DFT results

the gas-phase reaction [GaH2(OEt)]2 → 2 GaH2(OEt) by ωB97M(2)//PBE0-D3(BJ) (remark: not checked against measurements) => dissociation enthalpy at 298 K 193.5 kJ/mol
self-trapped hole center in the peroxide configuration (q = +2) in amorphous In-Ga-Zn oxide (2:1:3 cation ratio), on atoms near (within a few Å of) an O site of the highest valence state, which started with Zn bonds of 1.93, 1.95 and 2.00 Å and one In bond of 2.52 Å by r²SCAN (remark: a learned potential made the glass; not checked against measurements, and a related check on crystals missed; one site in one model; the holes would rather be in the valence band) => (2+/0) CTL below the CBM 1.25 eV, (2+/0) CTL above the VBM -0.21 eV
4H-carborundum, Fe(i) center, M_tot = 3 μ_B at q = +1, M_tot = 2 μ_B at q = 0, metastable state at q = 0 by r²SCAN (remark: other motions may carry the capture; such barriers missed their lab check, and real ones can be far lower) => electron capture barrier from Marcus theory (initial charge state +1) 0.30 eV
α-cristobalite SiO2(101) slab bearing 4.9 single silanols (≡Si-OH) per square nanometer of surface, band of the antisymmetric deformation of CH3 bonded to N (mixed with the umbrella of CH3 bonded to N; 8 modes per cell) at the reacting site after the step O-H* + SiMe2(NMe2)2 → O-SiMe(NMe2)2* + CH4, A_cell = 1.6 nm² by rev-vdW-DF2 (remark: such values missed their lab check in r2SCAN+rVV10; the product may have lower forms) => harmonic freq. (intensity-weighted avg.) 1449 cm-1
gas-phase dissociative electron attachment e⁻ + MoOCl(NMe2) → MoOCl⁻ + NMe2 by CCSD(T)//ωB97X-D3(BJ) (remark: not checked against measurements; some of this molecule's thresholds have a large triples correction; a ground state's spin is unsure) => 0 K thermochemical limit for the reaction 1.89 eV
layered hexagonal (held flat) Al0.75Sc0.25N with Ga on 16.7% of the cation sites, clamped to the wurtzite phase's (0001) plane at 0% biaxial strain, one quasi-random Al28Sc12Ga8N48 cell by GGA-PBEsol (remark: not checked against measurements) => energy difference from the wurtzite film, E − E_film(wurtzite) 293.1 meV per formula unit
pre-reaction complex of the gas-phase protolysis ScCl3 + HN(CH3)2 → Sc(N(CH3)2)Cl2 + HCl, 2S+1 = 1 by ωB97M-V//ωB97X-D3(BJ) (remark: not checked against measurements) => ΔH_298 with respect to the isolated reactants -175.2 kJ/mol
gas-phase dissociative ionization e⁻ + Al(O)Me → AlMe + O⁺ + 2 e⁻ by CCSD(T)//ωB97X-D3(BJ) (remark: not checked against measurements) => 0 K thermochemical limit for the reaction 18.70 eV
the reaction Mo(CH2CHCHCH2)2(CH2CHCCH2)* → Mo(CH2CHCHCH2)2* + CH2CHCCH2* on Mo(110) by r²SCAN+rVV10//rev-vdW-DF2 (remark: the same calculation in rev-vdW-DF2 missed its lab check; only an estimate, as no saddle converged; further bonds break past the saddle) => reaction barrier measured from the adsorbed reactant 0.44 eV
Na interstitial in a-Ti42C17N41, initially placed in the largest voids and relaxed, averaged over sites by r²SCAN (remark: a learned potential made the glass) => Bader partial charge of sodium at the transition state of the lowest-activation-energy hop 0.82 e, atomic volume of Na from Bader analysis, saddle point of the easiest hop 7.5 Å^3, magnetic moment on Na at the transition state for the lowest-energy-barrier hop 0.0 μ_B, nearest-neighbor distance of Na at the saddle point of the lowest-barrier hop 2.15 angstrom
a-InGaZnO4 (cooling rate 270 K/ps), Ga atom (bonded to 5 O; to 4 O without the defect; 2.47 Å from the defect) at interstitial H (charge +1; as a hydroxyl; nearest metals Ga at 2.3 Å, Ga at 2.5 Å, In at 3.2 Å, Ga at 3.4 Å and In at 3.5 Å) by r²SCAN (remark: not checked against measurements; a learned potential made the glass; includes a lasting rearrangement of the glass; without the cell's charged background, about 0.2 eV higher per unit of positive charge; with the core hole its sign may differ) => initial-state Ga 1s binding energy relative to the average for gallium in the defect-free film 0.07 eV, initial-state ΔBE(Ga 1s) vs. the same atom without the defect 0.23 eV
monoclinic (P21/c) Hf0.5Zr0.5O2 with Ca on 3.12% of the cation sites and compensating vacancies on 1.56% of the O sites, clamped to the polar phase's (001) plane at +2% biaxial strain, in its own lowest orientation, one quasi-random Zr16Hf15CaO63 cell by HSE06 on r²SCAN+rVV10 geometries (remark: not checked against measurements) => theoretical energy gap (counting any defect levels) 5.33 eV